Simulation summary

Task: estimate the r2SCAN shifted to the HSE06 gap result for BiO₂ (dibismuth tetroxide) (Pnna, no. 52).
Answer: refractive index extrapolated to infinite wavelength 2.41, optical permittivity ε_opt 5.78, real part of the complex refractive index at 589 nm 2.66, long-wavelength refractive-index anisotropy 0.132, birefringence at 589 nm 0.205 and direct absorption onset at α = 1 μm⁻¹ 2.29 eV

Task: estimate the r2SCAN+rVV10 shifted to the HSE06 gap result for Sn₂PbRb₃Cl₉ (P-3m1, no. 164).
Answer: refractive index extrapolated to infinite wavelength 2.07, optical permittivity ε_opt 4.28, real part of the complex refractive index at 589 nm 2.33, long-wavelength refractive-index anisotropy 0.015, birefringence at 589 nm 0.048 and direct absorption onset at α = 1 μm⁻¹ 1.71 eV

Q: What does r2SCAN shifted to the HSE06 gap give for WTe₃O₁₂ (P-1, no. 2)?
A: The refractive index extrapolated to infinite wavelength is 2.16, the optical permittivity ε_opt is 4.65, the real part of the complex refractive index at 589 nm is 2.24, the long-wavelength refractive-index anisotropy is 0.035, the birefringence at 589 nm is 0.049 and the Abbe coefficient is 19.

Task: estimate the r2SCAN+U shifted to the HSE06 gap result for TlFeCr2O8 (C2/m).
Answer: refractive index extrapolated to infinite wavelength 2.21, optical permittivity ε_opt 4.91, real part of the complex refractive index at 589 nm 2.37, long-wavelength refractive-index anisotropy 0.079, birefringence at 589 nm 0.110 and Abbe coefficient 8.8

Q: What does r2SCAN shifted to the HSE06 gap give for Ti₄Sr₃BaO₁₂ (P4/mmm, no. 123)?
A: The refractive index extrapolated to infinite wavelength is 2.25, the optical permittivity ε_opt is 5.04, the real part of the complex refractive index at 589 nm is 2.34, the long-wavelength refractive-index anisotropy is 0.001, the birefringence at 589 nm is 0.002 and the Abbe coefficient is 18.

Task: estimate the r2SCAN+rVV10 shifted to the HSE06 gap result for PS₂ (C2, no. 5).
Answer: refractive index extrapolated to infinite wavelength 2.51, optical permittivity ε_opt 6.29, real part of the complex refractive index at 589 nm 2.67, long-wavelength refractive-index anisotropy 0.406, birefringence at 589 nm 0.507 and Abbe coefficient 11

Q: What does r2SCAN+rVV10 shifted to the HSE06 gap give for UMgK₂S₄ (P2/m, no. 10)?
A: The refractive index extrapolated to infinite wavelength is 2.12, the optical permittivity ε_opt is 4.51, the real part of the complex refractive index at 589 nm is 2.24, the long-wavelength refractive-index anisotropy is 0.194, the birefringence at 589 nm is 0.322 and the direct absorption onset at α = 1 μm⁻¹ is 2.63 eV.

Task: estimate the r2SCAN+rVV10 shifted to the HSE06 gap result for PbO₂Br₂ (C2/m, no. 12).
Answer: refractive index extrapolated to infinite wavelength 1.93, optical permittivity ε_opt 3.72, real part of the complex refractive index at 589 nm 1.99, long-wavelength refractive-index anisotropy 0.130, birefringence at 589 nm 0.142 and Abbe coefficient 20

Q: What does r2SCAN+U+rVV10 shifted to the HSE06 gap give for Co(HSeO₃)₂·2H₂O (P2₁/c, no. 14)?
A: The refractive index extrapolated to infinite wavelength is 1.76, the optical permittivity ε_opt is 3.10, the real part of the complex refractive index at 589 nm is 1.79, the long-wavelength refractive-index anisotropy is 0.110, the birefringence at 589 nm is 0.119 and the Abbe coefficient is 39.

Q: What does r2SCAN+U shifted to the HSE06 gap give for MnCuLa₂Sr₂O₈ (C2/m, no. 12)?
A: The refractive index extrapolated to infinite wavelength is 2.45, the optical permittivity ε_opt is 6.02, the real part of the complex refractive index at 589 nm is 2.79, the long-wavelength refractive-index anisotropy is 0.570, the birefringence at 589 nm is 1.066 and the direct absorption onset at α = 1 μm⁻¹ is 1.60 eV.

Q: What does r2SCAN shifted to the HSE06 gap + SOC give for PaAcCa₂Sb₄ (P2/m, no. 10)?
A: The refractive index extrapolated to infinite wavelength is 4.06, the optical permittivity ε_opt is 16.5, the real part of the complex refractive index at 589 nm is 3.19, the long-wavelength refractive-index anisotropy is 0.268, the birefringence at 589 nm is 0.363 and the direct absorption onset at α = 1 μm⁻¹ is 0.46 eV.

Q: What does r2SCAN+rVV10 shifted to the HSE06 gap give for TaOI2Br (C2/m)?
A: The refractive index extrapolated to infinite wavelength is 2.47, the optical permittivity ε_opt is 6.12, the real part of the complex refractive index at 589 nm is 2.85, the long-wavelength refractive-index anisotropy is 0.321, the birefringence at 589 nm is 0.569 and the direct absorption onset at α = 1 μm⁻¹ is 2.25 eV.

Q: What does r2SCAN+rVV10 shifted to the HSE06 gap give for MgSe (Pm-3n)?
A: The refractive index extrapolated to infinite wavelength is 1.91, the optical permittivity ε_opt is 3.65, the real part of the complex refractive index at 589 nm is 1.98, the Abbe coefficient is 19, the direct absorption onset at α = 1 μm⁻¹ is 3.42 eV and the calculated onset energy in excess of the band gap E_g is 0.05 eV.
In the lab, MgSe (halite type, Fm-3m) shows a refractive index of 2.48 (at 589 nm). In the lab, MgSe (rock-salt, Fm-3m) shows an electronic permittivity of 5.95.

Q: What does r2SCAN shifted to the HSE06 gap give for GaAgSeS (Cc, no. 9)?
A: The refractive index extrapolated to infinite wavelength is 2.55, the optical permittivity ε_opt is 6.50, the real part of the complex refractive index at 589 nm is 2.85, the long-wavelength refractive-index anisotropy is 0.081, the birefringence at 589 nm is 0.136 and the direct absorption onset at α = 1 μm⁻¹ is 1.94 eV.

Q: What does r2SCAN+U shifted to the HSE06 gap give for CrBaF₄ (C2/m, no. 12)?
A: The refractive index extrapolated to infinite wavelength is 1.51, the optical permittivity ε_opt is 2.27, the real part of the complex refractive index at 589 nm is 1.52, the long-wavelength refractive-index anisotropy is 0.009, the birefringence at 589 nm is 0.010 and the Abbe coefficient is 62.

Task: estimate the r2SCAN+rVV10 shifted to the HSE06 gap result for Ga₂SrTe₄ (Cccm, no. 66).
Answer: refractive index extrapolated to infinite wavelength 2.85, optical permittivity ε_opt 8.11, real part of the complex refractive index at 589 nm 3.33, long-wavelength refractive-index anisotropy 0.319, birefringence at 589 nm 0.414 and direct absorption onset at α = 1 μm⁻¹ 2.30 eV

Q: What does r2SCAN+U shifted to the HSE06 gap give for rodolicoite (ferric orthophosphate)?
A: The refractive index extrapolated to infinite wavelength is 1.71, the optical permittivity ε_opt is 2.91, the real part of the complex refractive index at 589 nm is 1.75, the long-wavelength refractive-index anisotropy is 0.030, the birefringence at 589 nm is 0.036 and the Abbe coefficient is 23.
Experiment gives FePO4 (heterosite, Pnma) a refractive index of 1.91 (at 589 nm, greatest principal value, natural mineral, may contain Mn).

Q: What does r2SCAN shifted to the HSE06 gap give for Y₆BaSi₃B₆O₂₄F₂ (P3m1, no. 156)?
A: The refractive index extrapolated to infinite wavelength is 1.75, the optical permittivity ε_opt is 3.05, the real part of the complex refractive index at 589 nm is 1.76, the long-wavelength refractive-index anisotropy is 0.022, the birefringence at 589 nm is 0.023 and the Abbe coefficient is 71.

Q: What does r2SCAN+rVV10 shifted to the HSE06 gap give for NaK₂BAs₂ (C2/m, no. 12)?
A: The refractive index extrapolated to infinite wavelength is 2.27, the optical permittivity ε_opt is 5.17, the real part of the complex refractive index at 589 nm is 2.61, the long-wavelength refractive-index anisotropy is 0.485, the birefringence at 589 nm is 0.804 and the direct absorption onset at α = 1 μm⁻¹ is 2.61 eV.

Q: What does r2SCAN shifted to the HSE06 gap give for post-perovskite PtCaO₃?
A: The refractive index extrapolated to infinite wavelength is 2.39, the optical permittivity ε_opt is 5.70, the real part of the complex refractive index at 589 nm is 2.49, the long-wavelength refractive-index anisotropy is 0.198, the birefringence at 589 nm is 0.222 and the Abbe coefficient is 17.

Q: What does r2SCAN shifted to the HSE06 gap give for NdOHSe (P2₁/m, no. 11)?
A: The refractive index extrapolated to infinite wavelength is 2.23, the optical permittivity ε_opt is 4.96, the real part of the complex refractive index at 589 nm is 2.34, the long-wavelength refractive-index anisotropy is 0.269, the birefringence at 589 nm is 0.338 and the Abbe coefficient is 15.

Q: What does r2SCAN+rVV10 shifted to the HSE06 gap give for La₄N₂Te₂S (C2/m, no. 12)?
A: The refractive index extrapolated to infinite wavelength is 2.74, the optical permittivity ε_opt is 7.52, the real part of the complex refractive index at 589 nm is 2.91, the long-wavelength refractive-index anisotropy is 0.096, the birefringence at 589 nm is 0.576 and the direct absorption onset at α = 1 μm⁻¹ is 1.62 eV.

Q: What does r2SCAN+rVV10 shifted to the HSE06 gap give for Tl₄SiSe₄ (C2/c, no. 15)?
A: The refractive index extrapolated to infinite wavelength is 3.05, the optical permittivity ε_opt is 9.28, the real part of the complex refractive index at 589 nm is 3.80, the long-wavelength refractive-index anisotropy is 0.088, the birefringence at 589 nm is 0.273 and the direct absorption onset at α = 1 μm⁻¹ is 1.99 eV.

Task: estimate the r2SCAN+rVV10 shifted to the HSE06 gap result for GaPTeS₃ (P1, no. 1).
Answer: refractive index extrapolated to infinite wavelength 2.54, optical permittivity ε_opt 6.48, real part of the complex refractive index at 589 nm 2.74, long-wavelength refractive-index anisotropy 0.174, birefringence at 589 nm 0.225 and direct absorption onset at α = 1 μm⁻¹ 2.84 eV